Computed values

O$_4$SiV$_2$ (Fddd) was studied in r²SCAN+U, where its cell volume per atom equals 10.9 A^3/atom.
Li$_2$LuNaP$_2$ (P$\bar{3}$m1) was studied in DFT (r2SCAN), where its bulk modulus equals 43 GPa.